DFT results

We ran PET-OMat-S (machine-learned potential) on Y incorporated on the La sublattice in LaAuPb intermetallic [Cmc21] (sublattice concentration 1/8) and found that its substitutional energy is 0.31 eV.
We ran r²SCAN on Lu incorporated on the Ti sublattice in tetragonal strontium titanate [I4/mcm] (sublattice concentration 1/8) and found that its substitutional energy is 2.69 eV.
When a substitutional Zn dopant (site 1 of 2) in aluminum (Al) [P4132] (sublattice concentration 1/40) is calculated with r²SCAN, the substitutional energy is 0.12 eV.
When Zn substituting for Al (next to 8 Al and 4 V) in VAl2 [Fddd] (1 in 32) is calculated with SevenNet-l3i5 (machine-learned potential), the substitutional energy is 0.06 eV.
When Sc substituting for Sr in layered perovskite Sr2RuO4 [I4/mmm] (1 in 10) is calculated with GGA-PBEsol, the substitutional energy is -0.45 eV.
We ran HSE06 on W incorporated on the Mo sublattice in MoCuAl4 intermetallic [P4/mmm] (sublattice concentration 1/4) and found that its substitutional energy is 0.60 eV.
We ran r2SCAN+D3(BJ)-ATM on As substituting for N (site 4 of 4) in GaAl3N4 [Cc] (1 in 16) and found that its substitutional energy is 5.39 eV.
We ran BEEF-vdW on Si incorporated on the Ga sublattice in GaBPAs [R3m] (at a (0001) biaxial strain of -1.2% (ordered structure's axes), site fraction 1/7) (remark: doubtful) and found that its substitutional energy is 0.78 eV.
When S incorporated on the Te sublattice in Sb2Se2Te [R3m] (sublattice concentration 1/7) is calculated with MACE-MPA-0+D3(BJ) (machine-learned potential), the substitutional energy is -0.17 eV.
When Ag incorporated on the Fe sublattice in L21 AlFeCo2 (sublattice concentration 1/8) is calculated with HSE06, the substitutional energy is 2.53 eV.
We ran PET-OMat-S (machine-learned potential) on Lu substituting for La (next to 3 As, 2 Bi and 1 Te) in La6BiAs3Te2 [P-1] (1 in 18) and found that its substitutional energy is 0.66 eV.
We ran r2SCAN+rVV10 on Ir substituting for Mn in τ-MnAl [P4/mmm] (1 in 16) and found that its substitutional energy is -1.05 eV.